First-principles data

## Sn2CuAu(11-20) [P-3m1], 6.5 Å thick
DFT (PBE) results
surface energy: 0.71 J/m²

## NiAs-type SnPt(10-10) [P6_3/mmc], 3.6 Å thick
DFT (r2SCAN) results
surface energy: 1.03 J/m²

## fergusonite NbYO4(110), 9.5 Å thick
PET-MAD-S 1.6 (machine-learned potential) results
surface energy: 1.28 J/m²

## alpha-quartz SiO2(0001) [P3_121], 9.2 Å thick
DFT (PBEsol) results
remark: doubtful: it includes the strain energy of another functional's geometry
surface energy: 2.29 J/m²
lab value: SiO2 (quartz, P3121): mean surface energy = 0.78 J/m² (powder)

## AuCoMg4Li2(11-20) [R-3m], 11.3 Å thick
DFT (r2SCAN) results
surface energy: 0.99 J/m²

## Ni2Cu3Al5 [Cm], (010) surface, 4.0 Å film
PW91 results
remark: doubtful: it includes the strain energy of another functional's geometry
surface energy: 1.59 J/m²

## norsethite MgBaC2O6(11-20) [R-3m], 5.0 Å thick
DFT (PBEsol) results
surface energy: 0.79 J/m²

## PtPdGe2 [Pmn21], (010) surface, 17.2 Å film
PET-MAD-S 1.6 (machine-learned potential) results
surface energy: 1.37 J/m²

## ZrSi2-type HfGe2(001), 9.4 Å thick
DFT (PBEsol) results
surface energy: 1.37 J/m²

## BaSi2(110) [I4_1/amd], 8.3 Å thick
revPBE results
remark: doubtful: it includes the strain energy of another functional's geometry
surface energy: 0.47 J/m²

## L12 Pt3Zn [Pm-3m], (111) surface, 8.9 Å film
LDA (VWN) results
remark: doubtful: it includes the strain energy of another functional's geometry
surface energy: 1.88 J/m²

## ordered Ga0.25Al0.75As0.75Sb0.25(010) [Cm], 6.1 Å thick
PBE+D3(BJ) results
remark: doubtful: it includes the strain energy of another functional's geometry
surface energy: 0.89 J/m²